Relaxed structures from a DFT study of these cases:
- W on Zn's site with added H near the interface of amorphous HfO2 on amorphous InGaZn4O7
- W on Zn's site near the interface of amorphous HfO2 on amorphous InGaZn4O7

They can include metastable forms and reference structures, such as a clean host or a free molecule. Learned potentials proposed many of the starting structures, and made any amorphous part.

A periodic cell (Ga11Hf40In11O157WZn43, charge +4), relaxed in r2SCAN:
263
Lattice="11 0 0 0 11 0 0 0 26.5684" pbc="T T T"
O 4.422 8.626 0.135
O 10.989 7.112 0.542
O 2.989 6.474 0.641
In 1.527 2.488 0.863
O 6.83 8.975 0.865
O 9.752 9.49 0.859
Zn 0.202 10.77 1.025
Zn 7.352 7.096 1.069
O 6.193 5.536 1.289
Zn 5.902 1.797 1.44
Zn 2.854 8.367 1.365
O 1.35 4.457 1.492
In 8.029 10.529 1.537
O 5.173 10.978 1.539
O 1.867 9.944 1.565
Zn 4.427 5.948 1.918
O 10.892 1.55 2.001
Zn 3.34 0.021 2.215
Zn 10.196 7.917 2.154
O 7.808 1.442 2.282
Zn 5.59 9.152 2.415
O 2.639 1.825 2.518
O 5.4 3.239 2.614
O 8.929 4.112 2.588
Zn 6.955 4.334 2.625
Ga 9.326 2.35 2.696
O 8.448 7.217 2.748
O 4.321 7.799 2.792
Zn 1.473 5.131 3.256
O 3.45 5.432 3.618
O 7.063 9.943 3.562
Zn 0.986 1.809 3.728
O 0.109 6.455 3.669
In 3.73 3.193 3.756
O 10.251 9.119 3.925
In 9.087 5.64 4.057
O 3.974 10.499 4.078
Zn 8.191 8.582 4.303
Zn 5.772 0.165 4.389
Ga 3.689 7.133 4.405
O 9.952 1.859 4.451
O 1.722 3.485 4.486
O 7.134 4.825 4.563
O 2.191 8.287 4.581
Zn 10.095 10.922 4.598
Ga 0.401 7.896 4.777
O 5.007 2.004 5.048
O 1.239 0.243 5.12
Ga 2.687 9.975 5.205
Zn 6.352 3.319 5.383
O 8.246 7.163 5.632
O 4.899 7.244 5.813
O 10.009 4.871 5.865
Zn 9.488 2.976 6.035
Zn 1.002 4.539 5.988
Zn 6.574 6.111 5.966
O 8.911 10.529 6.083
O 5.941 10.772 6.42
O 2.176 5.96 6.467
O 0.039 7.915 6.59
Ga 1.154 1.216 6.697
O 7.697 2.393 6.724
Zn 4.603 1.254 6.764
O 5.425 4.533 6.812
Zn 5.253 8.935 6.801
Ga 7.611 0.488 6.919
O 3.169 9.405 6.949
O 0.327 2.808 6.974
Zn 3.964 5.714 7.071
Zn 10.047 9.516 7.214
In 9.433 6.477 7.259
O 2.818 1.062 7.505
Zn 1.853 7.516 7.623
O 0.348 10.969 7.853
O 7.693 5.447 8.055
In 6.582 3.609 8.357
O 6.25 8.258 8.368
O 5.189 2.008 8.503
Ga 2.552 10.317 8.53
O 9.219 8.344 8.624
O 7.703 0.215 8.731
Zn 0.408 3.734 8.73
O 10.722 5.577 8.732
O 3.558 6.792 8.787
O 1.567 8.781 9.15
Zn 3.275 2.202 9.213
O 2.239 3.795 9.313
Zn 5.778 0.523 9.549
Ga 0.255 0.825 9.508
Zn 4.574 8.282 9.543
In 6.711 6.42 9.593
O 4.204 10.2 9.593
O 10.393 2.393 9.791
In 7.563 9.312 9.809
O 2.023 0.594 9.994
O 5.334 4.848 10.043
In 10.672 8.847 10.04
In 3.286 5.286 10.2
Zn 8.314 1.347 10.368
O 7.319 3.066 10.383
Ga 10.16 5.746 10.416
O 10.166 10.789 10.498
O 8.398 6.039 10.915
O 6.115 7.975 10.902
O 6.903 0.003 11.077
O 4.025 2.104 11.1
O 0.369 7.122 11.131
Zn 5.567 3.316 11.367
O 8.916 8.78 11.431
In 3.5 10.939 11.519
Zn 8.32 4.164 11.643
O 10.411 4.405 11.641
O 3.709 7.457 11.663
Zn 10.636 2.451 11.766
W 1.938 7.631 12.038
O 1.861 9.426 11.996
O 2.201 5.49 12.128
Zn 9.333 10.537 12.267
O 8.973 1.524 12.36
Zn 2.682 2.382 12.449
Zn 8.343 7.319 12.55
Ga 5.309 8.092 12.658
O 4.865 9.861 12.656
O 0.916 1.769 12.996
Zn 6.511 10.904 12.979
O 5.071 4.073 13.122
Zn 0.221 5.333 13.137
O 6.601 7.022 13.442
O 3.575 0.873 13.512
O 8.159 4.114 13.553
Zn 3.431 5.028 13.688
O 1.557 7.42 13.738
O 6.496 1.706 13.838
O 9.739 6.593 13.803
O 10.265 9.959 13.848
Ga 8.273 2.3 13.964
Zn 6.455 5.063 13.982
Zn 1.007 10.912 13.956
O 2.826 3.224 14.235
O 7.288 9.624 14.24
O 4.54 8.2 14.637
Zn 10.569 8.166 14.606
Hf 4.744 2.243 14.699
O 10.827 4.269 14.704
Zn 4.081 10.251 14.655
Hf 1.044 2.722 15.024
O 2.176 9.719 15.036
O 9.406 1.535 15.209
O 3.029 5.788 15.395
Hf 8.817 10.315 15.405
Hf 9.23 5.315 15.479
O 7.243 5.876 15.624
Hf 6.537 7.848 15.561
O 1.023 0.912 15.7
Hf 2.633 7.761 15.681
O 4.763 0.706 16.016
O 5.015 3.787 15.981
O 8.597 8.247 15.988
O 0.683 7.606 16.133
O 8.216 3.725 16.202
O 7.569 0.46 16.485
O 10.43 9.833 16.522
O 1.811 3.381 16.753
O 5.34 6.655 16.956
O 5.925 9.146 16.986
Hf 3.347 4.7 17.135
Hf 1.401 10.425 17.053
Hf 8.753 2.042 17.283
O 9.794 6.008 17.252
O 2.932 8.915 17.321
Hf 6.581 4.689 17.393
Hf 10.268 7.994 17.602
Hf 5.895 0.129 17.672
O 10.201 3.483 18.096
O 2.087 0.87 18.161
O 10.274 0.967 18.194
O 2.97 6.362 18.203
O 7.253 2.92 18.33
Hf 4.54 7.967 18.263
Hf 0.917 2.405 18.55
O 4.864 4.314 18.463
O 7.608 5.782 18.713
O 0.391 9.489 18.695
O 8.778 8.71 18.84
O 7.604 0.412 18.919
O 4.85 9.925 18.987
O 2.321 3.921 19.143
O 5.142 1.532 19.196
Hf 9.462 5.08 19.236
O 0.369 7.009 19.302
Hf 9.429 10.63 19.581
O 5.687 7.451 19.844
Hf 4.197 3.28 20.089
Hf 1.836 5.738 20.105
Hf 7.218 2.017 20.344
Hf 7.698 7.795 20.315
O 8.626 3.67 20.425
Hf 1.14 8.83 20.446
O 0.646 2.069 20.52
O 2.438 10.382 20.546
Hf 4.386 0.029 20.556
O 2.83 7.611 20.579
O 10.951 4.745 20.695
O 9.03 1.172 20.805
O 8.996 6.46 20.883
O 5.902 3.462 21.09
O 10.921 10.405 21.073
O 3.356 1.736 21.163
O 3.563 5.011 21.167
O 8.414 9.555 21.231
O 6.202 0.544 21.413
Hf 10.025 2.768 21.609
Hf 4.719 7.44 21.694
Hf 1.61 0.775 21.844
O 4.714 9.501 21.899
O 10.969 8.018 22.064
O 6.738 8.057 22.165
O 1.423 5.982 22.281
Hf 10.212 5.949 22.475
O 7.859 2.55 22.642
O 5.765 5.929 22.624
Hf 6.57 10.098 22.768
O 10.861 1.199 22.945
Hf 9.91 9.898 22.861
O 1.741 3.277 22.96
Hf 6.562 4.11 22.959
O 1.677 9.726 22.965
Hf 2.966 4.704 23.135
O 10.313 3.997 23.203
O 8.284 5.528 23.389
O 3.576 7.301 23.353
Hf 1.542 7.723 23.49
O 8.301 10.921 23.537
O 4.643 3.518 23.626
O 2.411 1.014 23.76
O 8.851 8.303 23.78
Hf 7.129 7.105 24.09
O 5.739 0.596 24.205
Hf 0.56 2.498 24.511
O 10.955 6.73 24.456
O 6.035 8.898 24.506
Hf 7.779 1.54 24.654
O 10.826 9.673 24.719
O 2.455 5.712 24.843
Hf 4.085 1.917 24.852
O 7.22 3.612 24.943
Zn 9.162 4.181 24.911
Hf 1.881 10.454 24.97
O 9.566 2.113 25.099
O 5.623 6.125 25.236
O 2.182 8.443 25.291
Hf 3.944 7.177 25.455
O 2.424 2.934 25.596
Hf 9.872 8.104 25.64
O 10.998 4.12 25.746
O 3.682 0.055 25.767
O 8.222 6.984 25.888
O 0.854 0.884 26.034
Hf 5.568 10.203 26.059
Zn 5.937 4.408 26.234
O 7.295 0.403 26.292
O 5.16 2.605 26.371
Hf 1.127 5.626 26.427

A periodic cell (Ga11Hf40In11O157WZn43, charge +4), relaxed in r2SCAN:
263
Lattice="11 0 0 0 11 0 0 0 26.5684" pbc="T T T"
O 4.363 8.654 0.127
O 10.956 7.117 0.567
O 2.913 6.539 0.66
In 1.674 2.474 0.78
O 6.764 9.023 0.876
O 9.765 9.526 0.863
Zn 5.826 1.789 1.002
Zn 7.295 7.113 1.088
Zn 0.234 10.804 1.081
O 6.15 5.523 1.34
O 1.417 4.427 1.415
Zn 2.806 8.426 1.387
In 8.051 10.511 1.541
O 5.181 0.055 1.793
O 1.852 9.985 1.771
Zn 4.41 6.089 1.875
O 10.983 1.6 1.998
Zn 10.126 7.927 2.138
Zn 3.343 0.023 2.431
O 7.936 1.333 2.51
O 2.708 1.872 2.497
O 5.615 2.943 2.532
O 8.954 4.098 2.567
Zn 6.982 4.267 2.589
Zn 5.619 9.179 2.574
Ga 9.428 2.361 2.73
O 8.397 7.221 2.749
O 4.272 7.881 2.813
Zn 1.515 5.108 3.179
Zn 6.188 0.879 3.518
In 3.879 3.232 3.635
O 3.529 5.42 3.56
O 0.1 6.382 3.634
O 7.101 9.987 3.565
Zn 1.058 1.839 3.738
O 10.206 9.111 3.878
In 9.047 5.635 4.046
Ga 3.707 7.102 4.436
Zn 8.154 8.603 4.357
O 3.942 10.676 4.38
O 10.045 1.878 4.474
O 1.846 3.516 4.452
O 7.114 4.783 4.53
O 2.144 8.205 4.529
Zn 10.087 10.919 4.611
Ga 0.332 7.867 4.689
O 5.204 2.025 4.891
O 1.143 0.166 5.129
Ga 2.567 9.876 5.192
Zn 6.483 3.283 5.502
O 8.222 7.132 5.622
O 5.024 7.325 5.671
O 10.011 4.875 5.842
Zn 0.973 4.572 5.867
Zn 6.506 6.085 5.923
Zn 4.469 0.723 6.062
Zn 9.545 2.965 6.063
O 8.924 10.486 6.112
O 2.249 5.976 6.415
O 10.98 7.904 6.502
Ga 1.153 1.177 6.702
O 7.787 2.363 6.786
O 5.42 4.496 6.766
Zn 5.299 8.854 6.781
O 0.404 2.823 6.877
O 3.164 9.233 6.884
O 5.968 10.719 6.889
Ga 7.705 0.481 7.011
Zn 3.638 4.89 7.065
O 2.908 0.918 7.295
In 9.425 6.471 7.258
Zn 10.109 9.539 7.291
Zn 1.796 7.582 7.398
O 0.273 0.091 7.935
O 7.723 5.408 8.032
In 6.567 3.641 8.398
O 6.171 8.132 8.448
Ga 2.651 10.236 8.449
O 2.599 3.965 8.525
O 5.276 2.058 8.593
Zn 0.598 3.783 8.586
O 10.759 5.543 8.701
O 9.212 8.35 8.657
O 7.875 0.205 8.879
Zn 5.713 0.262 8.882
O 1.458 8.828 8.858
Zn 3.39 2.178 8.959
O 4.285 10.002 9.435
Ga 0.539 0.792 9.649
In 6.836 6.417 9.62
Zn 4.571 8.099 9.674
O 2.397 0.624 9.882
O 0.016 2.486 9.879
O 5.359 4.963 9.871
In 7.453 9.319 9.876
O 3.066 6.944 10.093
In 10.714 8.815 10.054
In 3.271 4.851 10.293
Ga 10.285 5.758 10.419
O 7.329 3.224 10.481
Zn 7.788 1.361 10.576
O 3.729 2.89 10.94
O 8.508 6.155 10.911
O 10.88 10.672 10.887
O 6.403 0.041 11.027
O 6.064 7.917 11.005
O 0.424 7.126 11.098
Zn 5.58 3.482 11.361
O 8.853 8.973 11.422
In 3.945 10.893 11.37
O 2.472 9.139 11.649
Zn 8.382 4.303 11.712
O 10.391 4.445 11.693
Zn 10.679 2.511 11.78
W 2.247 7.405 11.815
O 2.123 5.239 12.089
O 8.97 1.523 12.238
Zn 9.506 10.625 12.254
Zn 2.652 2.4 12.418
O 3.872 6.947 12.642
Zn 8.423 7.431 12.551
Ga 5.39 8.007 12.831
O 4.913 9.759 12.818
Zn 6.555 10.845 13.039
O 3.914 1.058 13.139
O 0.927 1.83 13.083
Zn 0.331 5.425 13.141
O 5.202 4.085 13.172
O 6.769 7.037 13.538
O 1.459 7.381 13.529
O 8.232 4.12 13.612
Zn 3.515 5.077 13.653
O 6.608 1.672 13.825
O 9.732 6.63 13.805
Ga 8.341 2.291 13.92
O 10.286 9.987 13.895
Zn 0.94 0.052 13.998
Zn 6.53 5.103 14.071
O 2.957 3.209 14.278
O 7.357 9.621 14.318
Zn 10.759 8.166 14.419
Zn 4.162 10.338 14.623
Hf 4.871 2.334 14.653
O 10.938 4.313 14.709
O 2.242 9.851 14.825
O 4.712 8.274 14.85
Hf 1.189 2.813 15.092
O 9.415 1.52 15.187
Hf 2.687 7.822 15.335
Hf 9.295 5.317 15.425
O 3.074 5.836 15.416
Hf 8.883 10.321 15.482
O 7.316 5.915 15.706
Hf 6.646 7.88 15.657
O 1.065 0.997 15.779
O 4.805 0.727 15.94
O 5.152 3.837 15.98
O 0.763 7.74 16.057
O 8.655 8.314 16.126
O 8.262 3.765 16.222
O 7.632 0.46 16.6
O 10.499 9.928 16.623
O 1.943 3.441 16.832
O 5.37 6.57 17.041
Hf 1.502 10.35 16.989
O 3.031 8.835 17.065
O 6.05 9.122 17.143
Hf 8.805 2.102 17.246
Hf 3.428 4.826 17.183
O 9.85 6.011 17.18
Hf 6.638 4.712 17.417
Hf 10.348 7.979 17.553
Hf 5.879 0.127 17.692
O 10.272 3.508 18.09
O 2.068 0.778 18.198
Hf 4.523 7.966 18.212
O 10.187 0.982 18.299
O 7.279 2.864 18.322
O 3.017 6.358 18.433
Hf 0.946 2.36 18.548
O 4.904 4.295 18.488
O 0.718 9.238 18.61
O 7.688 5.843 18.742
O 4.667 9.966 18.934
O 8.936 8.673 18.955
O 7.438 0.284 19.069
O 5.125 1.552 19.222
O 2.295 3.89 19.246
Hf 9.576 5.149 19.219
O 0.221 6.739 19.262
Hf 9.294 10.66 19.623
O 5.632 7.474 19.863
Hf 4.173 3.296 20.109
Hf 1.785 5.689 20.194
Hf 7.177 2.04 20.334
Hf 7.682 7.737 20.288
O 8.632 3.668 20.406
O 0.575 2.037 20.498
Hf 1.131 8.882 20.5
Hf 4.361 0.043 20.567
O 2.413 10.4 20.673
O 10.907 4.695 20.805
O 2.678 7.564 20.822
O 8.943 1.178 20.884
O 8.929 6.415 20.97
O 10.834 10.384 21.027
O 3.327 1.755 21.147
O 5.9 3.493 21.106
O 3.5 4.939 21.306
O 8.305 9.565 21.289
O 6.142 0.595 21.481
Hf 9.992 2.795 21.592
Hf 4.689 7.404 21.724
Hf 1.567 0.852 21.873
O 4.749 9.474 21.855
O 10.946 7.933 22.047
O 6.728 7.99 22.175
O 1.363 5.852 22.395
Hf 10.14 5.935 22.539
O 7.819 2.567 22.728
O 5.72 5.928 22.717
Hf 6.624 10.046 22.674
O 1.555 3.031 22.834
Hf 9.941 9.886 22.892
O 10.8 1.109 23.019
Hf 6.472 4.101 22.991
O 1.438 9.699 22.98
Hf 2.769 4.478 23.2
O 10.222 3.95 23.269
O 3.599 7.463 23.425
Hf 1.55 7.666 23.447
O 8.231 5.495 23.503
O 4.556 3.461 23.576
O 8.282 10.875 23.614
O 2.574 0.836 23.682
O 8.877 8.248 23.768
Hf 7.105 7.119 24.115
O 5.711 0.653 24.283
Hf 0.344 2.514 24.547
O 10.96 6.738 24.495
O 6.091 8.974 24.508
Hf 7.719 1.539 24.603
Hf 4.048 1.834 24.777
O 2.439 5.712 24.83
O 10.733 9.754 24.809
Hf 1.818 10.436 24.945
O 7.065 3.575 25.013
Zn 9.016 4.214 24.988
O 9.45 2.108 25.247
O 2.267 2.985 25.35
O 5.597 6.204 25.309
O 2.087 8.451 25.295
Hf 3.878 7.187 25.467
Hf 9.87 8.115 25.648
O 10.86 4.181 25.768
O 3.642 0.063 25.862
O 8.188 7.049 25.93
O 0.865 0.902 26.04
Hf 5.532 10.167 26.062
Zn 5.795 4.467 26.245
O 4.756 2.816 26.378
Hf 1.068 5.639 26.398
O 7.105 0.605 26.457

A periodic cell (Ga11Hf40In11O157WZn43, charge +4), relaxed in r2SCAN:
263
Lattice="11 0 0 0 11 0 0 0 26.5684" pbc="T T T"
O 4.341 8.61 0.152
O 10.964 7.059 0.538
O 2.912 6.492 0.676
In 1.752 2.38 0.781
O 6.746 8.967 0.903
O 9.787 9.463 0.884
Zn 5.744 1.716 0.976
Zn 7.317 7.065 1.081
Zn 0.267 10.739 1.095
O 6.182 5.47 1.334
O 1.426 4.338 1.402
Zn 2.833 8.357 1.475
In 8.053 10.445 1.533
O 1.861 9.913 1.842
Zn 4.455 6.076 1.884
O 5.189 10.999 1.873
O 0.052 1.531 2.013
Zn 10.199 7.867 2.139
O 2.784 1.793 2.499
O 5.701 2.86 2.513
Zn 3.357 10.923 2.545
O 8.047 1.223 2.566
O 9.012 4.038 2.551
Zn 7.038 4.215 2.573
Zn 5.617 9.109 2.637
Ga 9.502 2.307 2.73
O 8.463 7.14 2.727
O 4.275 7.798 2.893
Zn 1.571 5.038 3.155
Zn 6.273 0.887 3.501
O 3.596 5.326 3.511
In 3.944 3.186 3.611
O 0.168 6.361 3.601
O 7.124 9.905 3.602
Zn 1.12 1.762 3.746
In 9.136 5.558 4.036
O 10.24 9.056 3.959
Zn 8.214 8.495 4.263
O 1.893 3.435 4.409
O 10.111 1.863 4.482
O 7.186 4.737 4.517
O 3.936 10.599 4.509
Ga 3.668 6.947 4.556
O 2.198 8.198 4.555
Zn 10.128 10.901 4.614
Ga 0.411 7.808 4.714
O 5.273 2.029 4.883
O 1.169 0.146 5.196
Ga 2.556 9.819 5.341
Zn 6.506 3.294 5.572
O 8.305 7.089 5.615
O 5.101 7.368 5.67
Zn 1.138 4.491 5.848
O 10.156 4.844 5.841
Zn 6.563 6.071 5.859
Zn 4.482 0.756 6.031
Zn 9.654 2.942 6.073
O 2.503 5.913 6.084
O 9.141 10.631 6.266
O 0.183 7.799 6.566
Zn 5.797 8.857 6.574
O 6.106 10.755 6.748
Ga 1.249 1.134 6.769
O 7.884 2.413 6.822
O 5.529 4.594 6.819
O 0.491 2.771 6.953
Ga 7.821 0.547 7.081
O 2.803 9.215 7.115
In 9.532 6.414 7.25
Zn 10.25 9.437 7.22
O 3.017 0.963 7.342
Zn 3.795 5.165 7.356
Zn 2.031 7.389 7.363
O 7.844 5.437 8.12
O 0.583 10.881 8.07
In 6.665 3.709 8.43
O 6.315 8.296 8.399
O 5.321 2.164 8.454
O 9.284 8.259 8.49
Zn 5.591 0.343 8.607
Ga 2.592 10.334 8.6
Zn 0.674 3.791 8.66
O 2.64 4.056 8.692
O 10.889 5.584 8.736
O 3.351 6.738 8.737
O 7.756 0.276 8.949
Zn 3.459 2.316 8.992
Zn 4.494 8.152 9.322
O 4.333 10.125 9.468
In 6.854 6.543 9.571
Ga 0.525 0.838 9.73
O 1.684 8.838 9.837
O 2.36 0.709 9.938
O 10.888 2.502 9.858
O 5.371 5.067 9.988
In 10.288 8.917 10.085
In 7.058 9.555 10.071
In 3.29 5.287 10.305
Ga 10.277 5.867 10.398
O 7.35 3.34 10.493
Zn 7.781 1.484 10.593
O 10.629 10.756 10.836
O 8.501 6.267 10.889
O 5.897 7.974 10.895
O 3.966 2.546 10.971
O 6.367 0.27 11.202
O 0.173 7.349 11.206
In 4.105 0.36 11.363
Zn 5.565 3.579 11.376
O 8.599 9.117 11.441
O 3.501 7.501 11.599
W 1.877 8.277 11.645
Zn 8.42 4.419 11.704
O 10.453 4.581 11.688
Zn 10.654 2.63 11.788
O 2.337 4.878 12.123
O 8.936 1.655 12.272
O 2.02 9.897 12.266
Zn 9.373 10.752 12.312
Zn 2.641 2.721 12.404
Zn 8.325 7.495 12.545
Ga 5.165 8.08 12.684
O 4.798 9.88 12.762
O 0.931 1.927 13.034
Zn 0.474 5.574 13.089
O 5.129 4.151 13.206
Zn 6.464 10.92 13.173
O 3.817 1.173 13.311
O 6.607 7.101 13.382
O 1.454 7.463 13.36
O 8.203 4.204 13.585
Zn 3.448 5.061 13.784
O 9.627 6.712 13.781
Zn 0.972 0.08 13.865
O 6.566 1.754 13.908
O 10.23 10.046 13.872
Ga 8.293 2.385 13.953
Zn 6.491 5.191 13.988
Zn 10.695 8.213 14.341
O 7.285 9.625 14.309
O 2.887 3.245 14.405
O 4.503 8.03 14.531
Zn 3.944 10.512 14.5
O 10.932 4.419 14.625
Hf 4.806 2.382 14.72
O 2.163 9.864 14.921
Hf 1.077 2.822 15.068
O 9.389 1.597 15.196
Hf 2.567 7.818 15.337
Hf 9.258 5.356 15.358
O 2.931 5.832 15.466
Hf 6.549 7.906 15.535
Hf 8.829 10.331 15.479
O 7.257 5.967 15.62
O 0.993 0.987 15.718
O 4.725 0.767 15.972
O 5.03 3.907 16.045
O 0.625 7.691 15.965
O 8.528 8.351 16.127
O 8.191 3.806 16.184
O 7.575 0.481 16.563
O 10.43 9.911 16.608
O 1.794 3.44 16.848
O 5.337 6.621 16.989
O 5.854 9.166 16.955
Hf 1.426 10.374 16.962
O 2.946 8.792 17.056
Hf 8.744 2.139 17.228
Hf 3.321 4.785 17.22
O 9.754 6.014 17.155
Hf 6.569 4.766 17.382
Hf 10.267 7.968 17.528
Hf 5.811 0.133 17.648
O 10.189 3.514 18.087
O 2.006 0.794 18.171
Hf 4.467 7.963 18.179
O 10.13 0.986 18.271
O 7.213 2.9 18.293
O 2.969 6.362 18.444
Hf 0.872 2.361 18.538
O 4.857 4.346 18.514
O 0.658 9.214 18.58
O 7.625 5.87 18.743
O 8.871 8.665 18.936
O 4.656 9.952 18.918
O 7.394 0.292 19.024
O 5.076 1.552 19.2
O 2.26 3.894 19.224
Hf 9.512 5.153 19.21
O 0.16 6.71 19.228
Hf 9.238 10.656 19.602
O 5.579 7.475 19.84
Hf 4.139 3.299 20.104
Hf 1.727 5.684 20.194
Hf 7.127 2.036 20.29
Hf 7.63 7.716 20.274
O 8.571 3.661 20.403
Hf 4.322 0.034 20.549
O 0.524 2.037 20.497
Hf 1.083 8.886 20.474
O 2.369 10.401 20.642
O 10.853 4.686 20.794
O 8.886 1.17 20.861
O 2.607 7.554 20.855
O 8.879 6.404 20.973
O 10.781 10.375 21.007
O 3.289 1.748 21.131
O 5.861 3.461 21.113
O 3.463 4.934 21.298
O 8.254 9.556 21.27
O 6.105 0.582 21.457
Hf 9.93 2.782 21.59
Hf 4.655 7.379 21.709
O 4.702 9.46 21.843
Hf 1.529 0.851 21.861
O 10.915 7.912 22.013
O 6.681 7.98 22.168
O 1.323 5.815 22.389
Hf 10.102 5.923 22.54
O 7.809 2.546 22.746
O 5.707 5.901 22.69
Hf 6.581 10.039 22.658
O 1.538 2.998 22.842
Hf 9.908 9.853 22.876
O 10.769 1.089 23.018
Hf 6.448 4.073 22.992
O 1.395 9.683 22.95
Hf 2.743 4.455 23.192
O 10.194 3.927 23.264
O 3.58 7.401 23.417
Hf 1.538 7.646 23.4
O 8.196 5.459 23.51
O 4.529 3.44 23.577
O 8.25 10.838 23.61
O 2.575 0.793 23.658
O 8.861 8.2 23.741
Hf 7.074 7.095 24.101
O 5.695 0.629 24.271
O 10.952 6.72 24.458
O 6.061 8.949 24.509
Hf 7.697 1.504 24.605
Hf 0.307 2.491 24.556
Hf 4.029 1.796 24.756
O 2.426 5.66 24.839
O 10.707 9.719 24.794
Hf 1.798 10.404 24.918
O 7.027 3.532 25.021
Zn 8.978 4.188 24.985
O 9.424 2.068 25.265
O 2.231 2.938 25.346
O 5.571 6.173 25.301
O 2.084 8.427 25.253
Hf 3.843 7.152 25.475
Hf 9.873 8.067 25.629
O 10.816 4.164 25.754
O 3.631 0.027 25.858
O 8.175 7.029 25.911
O 0.859 0.846 26.042
Hf 5.509 10.109 26.074
Zn 5.763 4.429 26.246
O 4.688 2.786 26.387
Hf 1.071 5.563 26.406
O 7.068 0.559 26.474
